First-principles data

With ωB97M-V//r2SCAN+rVV10, we obtain for the reaction O-H* + Ru(EtCp)2 → O-Ru(EtCp)* + EtCpH (Ru(EtCp)2 = bis(ethylcyclopentadienyl)ruthenium) at a full inhibitor layer of (dimethylamino)trimethylsilane (bound by SiMe3(NMe2) + H* → SiC3H9* + C2H7N; 2.7 per nm²), less one molecule per cell, on a-Al$_{2}$O$_{3}$ with a surface OH coverage of 7.2 per nm² (1.11 nm² cell) (remark: not checked against measurements; an unconfirmed saddle; one patch of a glass that a learned potential made; the slab has a lower form) a TS energy relative to separated reactants of 2.16 eV, an E$_{TS}$ − E$_{IS}$, with the adsorbed state as initial state (IS) of 3.23 eV and a ΔE$_{TS}$ = E$_{TS}$(with inhibitor) − E$_{TS}$(without inhibitor), best site on each surface of 1.13 eV.

With r2SCAN+rVV10, we obtain for the reaction Ru(dmbd)(CO)3 → C9H9O3Ru* + H* (by C-H scission; Ru(dmbd)(CO)3 = tricarbonyl(2,3-dimethylbutadiene)ruthenium) at a full inhibitor layer of ethanol (bound by EtOH → C2H5O* + ½ H2; 5.7 per nm²) on clean Ru(0001) surface (1.57 nm² cell) (remark: not checked against measurements; an unconfirmed saddle; the inhibitors move aside, over an unknown barrier) a TS energy relative to separated reactants of 1.42 eV, an E$_{TS}$ − E$_{IS}$, with the adsorbed state as initial state (IS) of 1.90 eV and a ΔE$_{TS}$ = E$_{TS}$(with inhibitor) − E$_{TS}$(without inhibitor), best site on each surface of 5.27 eV.

Calculations on the reaction O-[C5H13O2Si]* + HfCp(NMe2)3 → O-Hf(C5H5)(NMe2)2* + [C5H13O2Si]NMe2 (HfCp(NMe2)3 = (cyclopentadienyl)tris(dimethylamido)hafnium) at a full inhibitor layer of trimethoxy(propyl)silane (bound by Si(nPr)(OMe)3 + H* → SiC5H13O2* + CH4O; 2.8 per nm²) on a-SiO$_{2}$ with a surface OH coverage of 4.1 per nm² (1.45 nm² cell) with HSE06-D3(BJ)//r2SCAN+rVV10 (remark: not checked against measurements; from a constrained structure, not a true saddle; one patch of a glass that a learned potential made; the slab has a lower form) yield a TS energy relative to separated reactants of 3.83 eV and an E$_{TS}$ − E$_{IS}$, with the adsorbed state as initial state (IS) of 4.55 eV.

Calculations on the reaction [C4H9O3P]H* + Hf(NEtMe)4 → [C4H9O3P]Hf(NEtMe)3* + HNEtMe (Hf(NEtMe)4 = tetrakis(ethylmethylamido)hafnium) at a full inhibitor layer of butylphosphonic acid (bound by BuPO3H2 + OH* → PC4H10O3* + H2O; 3.3 per nm²), less one molecule per cell, on a-HfO$_{2}$ with a surface OH coverage of 6.7 per nm² (1.19 nm² cell) with optB88-vdW//r2SCAN+rVV10 (remark: not checked against measurements; an unconfirmed saddle; one patch of a glass that a learned potential made) yield a TS energy relative to separated reactants of -1.06 eV and an E$_{TS}$ − E$_{IS}$, with the adsorbed state as initial state (IS) of 0.64 eV.

Calculations on the reaction [C6H5S]* + HfCp(NMe2)3 → NMe2* + [C6H5S]Hf(C5H5)(NMe2)2 (HfCp(NMe2)3 = (cyclopentadienyl)tris(dimethylamido)hafnium) at a full inhibitor layer of benzenethiol (bound by PhSH + NH2* → C6H5S* + NH3; 3.4 per nm²), less one molecule per cell, on amorphous Si$_{3}$N$_{4}$ with 4.3 NH$_{2}$ and 4.3 NH per 100 Å² of surface (1.16 nm² cell) with optB88-vdW//r2SCAN+rVV10 (remark: not checked against measurements; from a constrained structure, not a true saddle; its edge-sharing tetrahedra may be unusually reactive; one patch of a glass that a learned potential made; the slab has a lower form) yield a TS energy relative to separated reactants of 3.03 eV and an E$_{TS}$ − E$_{IS}$, with the adsorbed state as initial state (IS) of 4.17 eV.

Calculations on the reaction Si-Si + HF → Si-F + H-Si of one molecule with one Si-Si bond in amorphous Si$_{40}$C$_{44}$H$_{60}$ (SiC:H, [H] = 42 at.%) (at one 2.49 Å bond picked for a low product, with the attacked Si bonded to 1 H, 2 C and 1 Si, and the leaving Si to 3 C and 1 Si at angles of 98°, 107° and 135° to the bond) with r2SCAN on r2SCAN+rVV10 geometries (remark: barely checked against measurements; the glass is a bond-switching model; probably about 0.2 eV too low, to judge by coupled cluster on molecules) yield an E$_{TS}$ (vs. free gas + empty glass) of 1.76 eV and a transition-state energy above the molecule's lowest state beside the bond of 1.97 eV.

Calculations on the reaction Hf(OtBu)4 → Hf(OtBu)3* + OtBu* (Hf(OtBu)4 = tetrakis(tert-butoxo)hafnium) at a full inhibitor layer of acetic acid (bound by AcOH → C2H3O2* + ½ H2; 7.4 per nm²), less one molecule per cell, on bare W(110) (1.48 nm² cell) with r2SCAN+rVV10 (remark: not checked against measurements; from a constrained structure, not a true saddle; the inhibitors move aside, over an unknown barrier) yield a TS energy relative to separated reactants of 4.79 eV, an E$_{TS}$ − E$_{IS}$, with the adsorbed state as initial state (IS) of 5.43 eV and a ΔE$_{TS}$ = E$_{TS}$(with inhibitor) − E$_{TS}$(without inhibitor), best site on each surface of 7.69 eV.

Calculations on the reaction MoO2Cl2 → MoO2Cl* + Cl* at a full inhibitor layer of hexanethiol (bound by HexSH → C6H13S* + ½ H2; 5.6 per nm²) on bare TiN(100) (1.78 nm² cell) with rev-vdW-DF2//r2SCAN+rVV10 (remark: not checked against measurements; from a constrained structure, not a true saddle; the inhibitors move aside, over an unknown barrier; the top may be a constrained point on the way into the layer) yield a TS energy relative to separated reactants of 1.89 eV and a ΔE$_{TS}$ = E$_{TS}$(with inhibitor) − E$_{TS}$(without inhibitor), best site on each surface of 5.14 eV.